Simulation summary

- B2 Ba3 N4 (space group No. 19), (011) slab, top layer half a layer of Ba2N2, then Ba: r2SCAN meta-GGA surface energy 0.61 J/m2
- Sr2NiReO6 (space group I4/m), (101) surface, ending in half a plane of Ni over O: r2SCAN meta-GGA surface energy 0.90 J/m2
- In4 Se3 (space group No. 58), (100) slab, top layer In, then In and InSe: r²SCAN+rVV10 surface energy 0.60 J/m2
- Ba1 Mn2 O7 Si2 (space group No. 15), (001) slab, top layer MnO, then O: r²SCAN+U surface energy 1.00 J/m2
- Ba1 Mn1 O4 Rb1 (space group No. 62), (001) slab, top layer Ba, then 2 O: r²SCAN+U surface energy 0.52 J/m2
- Te4 V3 (space group No. 12), (110) slab, top layer Te, then V and Te: r2SCAN meta-GGA surface energy 0.64 J/m2
- Mg5In6Sn (space group Immm), (001) surface, ending in MgIn2 over Mg: r2SCAN meta-GGA surface energy 0.60 J/m2
- Ag4 Ca3 In2 (space group No. 12), (20-1) slab, top layer half a layer of Ca, then In: r2SCAN meta-GGA surface energy 0.94 J/m2
- Ba3 N1 (space group No. 193), (21-30) slab, top layer half a layer of N, then Ba: r²SCAN+rVV10 surface energy 0.35 J/m2
- AuSnF6 (space group P-1), (212) surface, ending in F over 2 F: r²SCAN+rVV10 surface energy 0.57 J/m2
- C13H10CdFNO5 (space group No. 2), (-111) slab, top layer O (out of C2O2), then CHO (out of C2H5O2F), CH4OF (out of C2H5O2F), C2O (out of C2O2) and 2 C: r²SCAN+rVV10 surface energy 0.29 J/m2
- FeNF2 (space group C2/m), (40-1) surface, ending in F over Fe: r²SCAN+U+rVV10 surface energy 0.23 J/m2
- Ga2 Pu1 (space group No. 191), (10-10) slab, top layer Ga, then Pu: r2SCAN meta-GGA surface energy 1.27 J/m2
- Pt1 Sc2 (space group No. 62), (100) slab, top layer Sc, then Sc and Pt: r2SCAN meta-GGA surface energy 1.50 J/m2
- Al1 Rh2 Ti1 (space group No. 139), (101) slab, top layer half a layer of Ti, then Rh: r2SCAN meta-GGA surface energy 2.53 J/m2
- Co1 Ga1 Mn1 (space group No. 107), (110) slab, top layer Co1 Ga1 Mn1, then Co1 Ga1 Mn1: r2SCAN meta-GGA surface energy 1.57 J/m2
- BaSrAuAs (space group F-43m), (110) surface, ending in BaSrAuAs over BaSrAuAs: r²SCAN+rVV10 surface energy 0.72 J/m2
- Dy4B4O11F2 (space group C2/c), (20-1) surface, ending in BOF over O: r2SCAN meta-GGA surface energy 1.18 J/m2
- K2LiAlP2 (space group Ibam), (101) surface, ending in KP over LiAl: r2SCAN meta-GGA surface energy 0.58 J/m2
- Cr1 Cs2 F10 H4 (space group No. 14), (011) slab, top layer HF (out of CsH2F), then HF2, CsH (out of CsH2F) and F: r²SCAN+U surface energy 0.13 J/m2
- orthorhombic GdAlO3, (100) slab, top layer 2 O, then Gd, Al2O2, Gd, 2 O, 2 O, Gd and Al2O: r2SCAN meta-GGA surface energy 1.68 J/m2
- TbWC2 (space group Pnma), (100) surface, ending in C over C and TbW: r2SCAN meta-GGA surface energy 2.40 J/m2
- Cd1 Sb2 (space group No. 33), (100) slab, top layer CdSb, then 2 Sb: r²SCAN+rVV10 surface energy 0.36 J/m2
- Mn3 Si1 (space group No. 59), (010) slab, top layer half a layer of Mn, then MnSi: r2SCAN meta-GGA surface energy 1.88 J/m2